{"compound": "adlayer of CN on the Si termination of MnP-type RhSi(011) in the b < a < c setting", "system": "surface cell area 1.58 nm²", "method": "rev-vdW-DF2", "remark": "the surface itself rearranges; at best metastable in rev-vdW-DF2", "Φ at 11.4 adsorbates per nm² [eV]": 8.91, "q_Bader per adsorbate (average, 11.4 nm⁻²) [e]": -0.68}
{"compound": "Ru", "space_group": "P63/mmc, No. 194", "system": "free-standing (11-20) nanofilm (thickness 1.35 nm), 10-layer slab", "method": "RPBE on rescaled r2SCAN geometries", "remark": "this method missed its lab check on elements' work functions", "electron work function [eV]": 4.24}
{"compound": "initially bare CoSi2(111), ending in a Si-Co-Si trilayer, after adsorbing 16.4 F per nm²", "system": "1.10 nm² cell", "method": "rev-vdW-DF2//r2SCAN+rVV10", "remark": "a rebuilt layer, which a real surface needn't reach; r2SCAN+rVV10's magnetism here may be an artefact", "φ [eV]": 6.59, "shift in work function (ΔΦ) caused by the surface modification [eV]": 1.29}
{"compound": "initially bare NiAl(110), after adsorbing 8.7 Br per nm²", "system": "0.92 nm² cell", "method": "rev-vdW-DF2//r2SCAN+rVV10", "remark": "r2SCAN+rVV10 missed its lab check on level shifts", "φ [eV]": 4.78, "shift in work function (ΔΦ) caused by the surface modification [eV]": -0.11}
{"compound": "RuAl", "space_group": "Pm-3m, No. 221", "system": "free-standing (111) nanofilm (thickness 1.12 nm), 13 atomic layers, Al-terminated on both sides, ordered H adlayer of 6.5 atoms/nm² on the top surface", "method": "RPBE on rescaled r2SCAN geometries", "remark": "this method missed its lab check on elements' work functions", "(Φ_top + Φ_bottom)/2 [eV]": 4.44}
{"compound": "an adlayer of CN on Ni/Si-terminated NiSi(010) (axes b < a < c)", "system": "1.16 nm² cell", "method": "rev-vdW-DF2", "remark": "the surface itself rearranges", "Φ at 3.5 adsorbates per nm² [eV]": 5.31, "q_Bader per adsorbate (average, 3.5 nm⁻²) [e]": -0.96}
{"compound": "adsorbate layer of OH on Al3Ta(110) with Al termination", "system": "surface cell area 1.4 nm²", "method": "rev-vdW-DF2", "remark": "the surface itself rearranges; at best metastable in rev-vdW-DF2; lies above a mixture of thinner and denser layers in rev-vdW-DF2; may be far too high, as forms that rebuild the surface were set aside", "Φ at 17.2 adsorbates per nm² [eV]": 2.39, "q_Bader per adsorbate (average, 17.2 nm⁻²) [e]": -0.88}
{"compound": "adsorbate layer of NO on Mo3Si(110) with Si termination", "system": "surface cell area 1.35 nm²", "method": "rev-vdW-DF2", "remark": "at best metastable in rev-vdW-DF2; a forced packing, past saturation", "Φ at 17.7 adsorbates per nm² [eV]": 6.33, "q_Bader per adsorbate (average, 17.7 nm⁻²) [e]": -0.64}